DFT results

With r²SCAN with spin–orbit coupling, we obtain for Ag3RbCs2P2 in R-3m, No. 166 a r²SCAN energy gap with spin-orbit interaction of 1.76 eV.
Calculations on LiRbSeCl6 in P312, No. 149 with r²SCAN with spin–orbit coupling yield a r²SCAN energy gap with spin-orbit interaction of 3.13 eV.
Calculations on LaMg2VN4 in Pmn21 with r²SCAN with spin–orbit coupling yield a r²SCAN energy gap with spin-orbit interaction of 2.72 eV.
With r²SCAN with spin–orbit coupling, we obtain for CsScH2As2O8 in P-1 a r²SCAN energy gap with spin-orbit interaction of 4.89 eV.
Calculations on BiLiP2O7 in P21, No. 4 with r²SCAN with spin–orbit coupling yield a r²SCAN energy gap with spin-orbit interaction of 3.95 eV.